m-ZrO2 by HISS → calculated widest gap near the Fermi level 6.115 eV, calculated gap between filled and empty levels 6.115 eV [experiment: band gap 5.83 eV (monoclinic, direct)]